DFT results

Q: What does DFT-PBEsol give for the (110) surface of Fe3Ge (Fm-3m) (8.0 Å film)?
A: The magnetic moment is 1.54 Bohr magnetons per atom.

Task: estimate the DFT-r2SCAN result for Cr2B (I4/mcm).
Answer: average DOS within approximately ±0.2 eV of the Fermi level 0.746 states/eV per atom

Task: estimate the DFT-r2SCAN result for the (11-20) face of Mg-Pd-Ga-Al compound Mg4Pd2GaAl (P-6m2) (10.9 Å thick film).
Answer: average nearest-neighbor distance 2.654 Å, vertical distance between the film's topmost and bottommost nuclei 9.054 Å and shortest interatomic distance 2.404 Å

Q: What does DFT-HSE06 give for Ba5Sb2O2 (C2/m)?
A: The calculated energy band gap is 1.59 eV.

Q: What does DFT-r2SCAN give for the V_Si[0] defect (site 1 of 3) in niobium titanium silicide (NbTi5Si6) (Immm) (24-atom supercell)?
A: The average DOS within approximately ±0.4 eV of the Fermi level is 0.623 states/eV per atom.

Q: What does DFT-PBEsol give for the In_Zn defect (site 1 of 2) in beryllium zinc oxide (BeZn3O4) (Pmn21) (site fraction 1/12)?
A: The substitution energy is 1.27 eV.

Q: What does DFT-r2SCAN give for the Ba_Cs defect in Cs2AsBr5 (I4mm) (site fraction 1/8)?
A: The substitution energy is -0.61 eV.

Q: What does DFT-PBEsol give for the (100) face of lanthanum nickel silver silicide (LaNiAgSi2) (P4/nmm) (6.3 Å thick film)?
A: The work function φ is 3.94 eV.

Q: What does SevenNet-0 (machine-learned potential) give for the V_Rh[0] defect in Rh-Cu-Al compound RhCuAl2 (Fm-3m) (32-atom supercell, elemental reference states)?
A: The defect formation enthalpy ΔHf is 1.91 eV.

Task: estimate the DFT-HSE06 result for ordered LaSe0.5S1.5 (Pc).
Answer: E_form -2.04 eV per atom

Task: estimate the TASK result for a sheet of W5S7Se3 (remark: doubtful).
Answer: ionization potential (IP) 5.47 eV

Q: What does MS0 give for the (010) surface of BaV2O6 (C2/m) (5.6 Å film) (remark: doubtful: it includes the strain energy of another functional's geometry)?
A: The surface energy γ is 0.21 J m⁻².

Q: What does DFT-r2SCAN give for the Al_Ti defect (3-fold site) in titanium carbide (Ti8C5) (R-3m) (site fraction 1/16)?
A: The average DOS within approximately ±0.4 eV of the Fermi level is 0.454 states/eV per atom.

Task: estimate the DFT-r2SCAN result for Te substituting for As (site 5 of 6) in In7As6Sb (P1) (1 in 12).
Answer: a 4.422 Å, b-axis length 9.833 Å, unit-cell parameter c 10.79 Å, average distance from the dopant site to its 4 nearest neighbors 2.914 Å and volumetric strain based on volume per atom 2.752 %

Q: What does r2SCAN+rVV10+SOC give for the (010) face of ordered Sc0.75Ga0.25N (C2/m) (6.2 Å thick film) (remark: doubtful: it includes the strain energy of another functional's geometry)?
A: The surface energy γ is 2.70 J m⁻².

Q: What does DFT-PBEsol give for the (100) face of Rb2CaCl2I2 (I4/mmm) (13.3 Å thick film)?
A: The surface energy γ is 0.19 J m⁻².

Q: What does DFT (LDA) give for the V_Ag[0] defect (site 3 of 3) in Ag-Zn-Ga compound Ag5Zn2Ga4 (P-1) (33-atom supercell, elemental reference states) (remark: doubtful: it includes the strain energy of another functional's geometry)?
A: The defect formation enthalpy ΔHf is 0.83 eV.

Task: estimate the DFT-HSE06 result for the V_Ga[0] defect (site 3 of 6) in InGa6P5As2 (R3m) (42-atom supercell, elemental reference states) (remark: doubtful: it includes the strain energy of another functional's geometry).
Answer: defect formation enthalpy ΔHf 2.47 eV

Q: What does HISS give for the Ga_W defect in scheelite-type BaWO4 (I41/a) (site fraction 1/8)?
A: The calculated maximum bandgap in the neighbourhood of the Fermi energy is 3.280 eV, the calculated energy of the lowest unoccupied state relative to the highest occupied state is 0.820 eV, the total spin magnetic moment of the cell is 3 μ_B and the max. atomic spin moment ms is 0.658 μ_B.

Q: What does r2SCAN+SOC give for the Ir_La[0] defect in lanthanum iridium cobalt phosphide (LaIrCoP2) (I-4m2) (25-atom supercell, elemental reference states) (remark: doubtful: it includes the strain energy of another functional's geometry)?
A: The defect formation enthalpy ΔHf is 4.19 eV.

Q: What does DFT-r2SCAN give for the Si_C defect (next to 6 Hf) in hafnium tantalum carbide (Hf2Ta4C5) (C2/m) (site fraction 1/15)?
A: The average DOS within approximately ±0.4 eV of the Fermi level is 0.312 states/eV per atom.

Q: What does DFT-r2SCAN give for the O_i[0] defect in indium aluminum antimonide (In4Al3Sb7) (Cm) (42-atom supercell, elemental reference states)?
A: The defect formation enthalpy ΔHf is -2.13 eV.

Q: What does DFT-HSE06 give for a neutral Cu vacancy (next to 11 Cu and 1 P) in Cu8P (I4/mmm) (27-atom cell)?
A: The average DOS within approximately ±0.4 eV of the Fermi level is 0.243 states/eV per atom.

Q: What does PBEsol+DMFT give for the Hf-Mn compound HfMn2 (P63/mmc)?
A: The maximum PM-phase persistent d-shell moment is 0.724 μ_B, the maximum equal-time d-shell moment is 2.160 μ_B and the quasiparticle mass enhancement is 1.659.